Computed values

[r²SCAN+rVV10] Fm-3m Pd(100) on C2/c Lu2SiO5(11-1): shortest interfacial contact distance = 2.07 angstrom, interface dipole = 1.18 eV
[HSE06 + spin-orbit coupling] In0.125Al0.1875Ga0.6875N–AlxGa1−xN (x = 0.125) heterointerface, coherently strained to (0001)-oriented GaN: conduction-band edge of Al0.125Ga0.875N above that of In0.125Al0.1875Ga0.6875N = 0.302 eV, calculated energy gap of In0.125Al0.1875Ga0.6875N = 2.942 eV, calculated energy gap of Al0.125Ga0.875N = 3.466 eV
[HSE06 + spin-orbit coupling] Si0.75Ge0.25/Si0.28125Ge0.71875 on Si0.75Ge0.25(001): conduction-band edge of Si0.28125Ge0.71875 above that of Si0.75Ge0.25 = 0.216 eV, valence-band edge of Si0.75Ge0.25 above that of Si0.28125Ge0.71875 = -0.486 eV, calculated energy gap of Si0.75Ge0.25 = 1.020 eV, calculated energy gap of Si0.28125Ge0.71875 = 0.750 eV
[r²SCAN+rVV10 with HSE06 band edges] Ag2SeO4(001) (Fddd)/SiC(111)B (F-43m): valence-band edge of Ag2SeO4 above that of SiC = 0.04 eV, conduction-band edge of Ag2SeO4 above that of SiC = -0.14 eV
[r²SCAN with HSE06 band edges] Pd3Sn on top of AlP(001) (remark: this method failed its lab check): n-type Schottky barrier height = 0.82 eV, p-type Schottky barrier height = 1.44 eV
[r²SCAN+rVV10] film of SiGe(110) (F-43m) on NdS2(100) (P21/c): work of separation (WoS) = 1.01 J/m2, shortest interfacial contact distance = 2.28 angstrom, interface dipole = 0.04 eV
[r²SCAN+rVV10] Pm-3m Ti3AlC(100) on Pnma YF3(010): shortest interfacial contact distance = 2.11 angstrom, interface dipole = 0.36 eV
[r²SCAN+rVV10 with HSE06 band edges] Pt(001) on ZrO2(110) (polar orthorhombic hafnia structure): n-type Schottky barrier height = 2.83 eV
[r²SCAN+rVV10] P63/mmc Tb(10-11) on I-4 Zr3Te(101): work of separation (WoS) = 2.31 J/m2, shortest interfacial contact distance = 2.95 angstrom, interfacial contact potential = -0.30 eV
[r²SCAN+rVV10] film of LiTl(110) (Pm-3m) on W(110) (Im-3m): work of separation (WoS) = 2.43 J/m2, shortest interfacial contact distance = 2.74 angstrom, interfacial contact potential = -1.15 eV
[r2SCAN meta-GGA] 4H-SiC covered by a-Ho2O3 (remark: a learned potential made the glass): insulator mass density ρ = 8.359 g/cm^3, optical dielectric constant of the insulator = 3.783
[HSE06 + spin-orbit coupling] AlAs–AlxGa1−xAs (x = 0.375) heterointerface, coherently strained to (001)-oriented GaAs: conduction-band edge of Al0.375Ga0.625As above that of AlAs = 0.210 eV, valence-band edge of AlAs above that of Al0.375Ga0.625As = -0.369 eV, calculated energy gap of AlAs = 1.971 eV, calculated energy gap of Al0.375Ga0.625As = 1.812 eV
[r²SCAN with HSE06 band edges] MoSi2 on top of F-terminated diamond(110) (remark: this method failed its lab check): n-type Schottky barrier height = 1.46 eV, p-type Schottky barrier height = 3.84 eV
[r²SCAN with HSE06 band edges] Bi on top of diamond(001) (remark: this method failed its lab check): n-type Schottky barrier height = 4.26 eV, p-type Schottky barrier height = 1.03 eV
[HSE06 hybrid DFT] Pd in place of Co at the interface of CoSi2(001) on Si0.5Ge0.5(001), 1.62×10¹⁴ per cm² (remark: the contact is strongly strained; an idealized interface; the same calculation in r2SCAN failed its lab check): dopant energy at the interface relative to that in bulk CoSi2 = 0.23 eV
[r2SCAN meta-GGA] ZrOs on top of AlN(000-1): interface energy E_int = 2.43 J/m2
[r²SCAN+rVV10] film of LaRu2(110) (Fd-3m) on BiFeO3(11-20) (R3c): shortest interfacial contact distance = 2.01 angstrom, interface dipole = -1.21 eV
[r²SCAN+rVV10] film of ZnTe(110) (F-43m) on InGaAs2(100) (P-4m2) [zincblende (110)], lattice match 3: interfacial separation energy per unit area = 0.47 J/m2, shortest interfacial contact distance = 2.38 angstrom, interface dipole = -0.13 eV
[r²SCAN+rVV10 with HSE06 band edges] InP(110) (F-43m)/GaSb(110) (F-43m) (remark: this method missed its lab check): conduction-band edge of InP above that of GaSb = -0.30 eV
[r²SCAN with HSE06 band edges] C49-TiSi2 on BAs(001) (remark: this method failed a lab check: a barrier's change between two contacts on one III–V crystal; this method failed a lab check: a barrier's change between two nitrides or other such compounds on Si or Ge): n-type Schottky barrier height = 0.67 eV, p-type Schottky barrier height = 1.09 eV
[r²SCAN+rVV10] film of Ag3Sn(001) (Pmmn) on Sm2O2S(01-11) (P-3m1): shortest interfacial contact distance = 2.15 angstrom, interface dipole = 0.98 eV
[r²SCAN+rVV10] film of PtTe2(0001) (P-3m1) on AcBr3(10-10) (P63/m): shortest interfacial contact distance = 3.29 angstrom, interface dipole = 0.00 eV
[r²SCAN+rVV10] I4/mmm Gd2BiO2(103) on R-3m LaCuO2(01-12): shortest interfacial contact distance = 2.22 angstrom, interface dipole = 0.61 eV
[r²SCAN+rVV10 with HSE06 band edges] P63/mmc WS2(0001) on P-3m1 BaMg2As2(10-11): valence-band edge of WS2 above that of BaMg2As2 = -0.98 eV, conduction-band edge of WS2 above that of BaMg2As2 = -1.05 eV
[r2SCAN meta-GGA] interstitial Li at the interface between SiO2 and Si(001), modelled as abrupt, 1.69×10¹⁴ cm⁻² (remark: includes band bending; a lone dopant may differ; an idealized interface; this method failed its lab check): ΔV_dopant (electron energy, SiO2 − Si) = -2.29 eV
[r²SCAN with HSE06 band edges] Pt2Si on top of O-terminated diamond(001) (remark: this method failed its lab check): n-type Schottky barrier height = 3.60 eV, p-type Schottky barrier height = 1.70 eV
[r²SCAN+rVV10 with HSE06 band edges] ZnSiAs2(101) (I-42d)/CuInS2(101) (I-42d), lattice match 2 (remark: this method missed its lab check): valence-band edge of ZnSiAs2 above that of CuInS2 = 0.52 eV, conduction-band edge of ZnSiAs2 above that of CuInS2 = 1.02 eV
[r2SCAN meta-GGA] HfGe on top of BP(110): interface energy E_int = 1.21 J/m2
[r²SCAN+rVV10] film of Ga2O3(100) (C2/m) on TmOI(001) (P4/nmm): work of separation (WoS) = 0.27 J/m2, shortest interfacial contact distance = 3.45 angstrom, interface dipole = 0.16 eV
[r²SCAN+rVV10] film of RbDyS2(0001) (R-3m) on BaNiF6(11-20) (R-3m): work of separation (WoS) = 0.81 J/m2, shortest interfacial contact distance = 2.64 angstrom, interface dipole = -5.24 eV
[r²SCAN+rVV10 with HSE06 band edges] 1L-α-In2Se3 (tetrahedral In down) on a VSe2 electrode (remark: this method failed a lab check: a barrier's change between two contacts, against spectra): n-type Schottky barrier height = 1.146 eV, p-type Schottky barrier height = 0.392 eV
[r²SCAN+rVV10 with HSE06 band edges] VN(100) (Fm-3m)/SrIn2O4(100) (Pnma) stack (remark: this method failed a lab check: a barrier's change between two metals on one substrate): n-type Schottky barrier height = 0.24 eV, p-type Schottky barrier height = 3.25 eV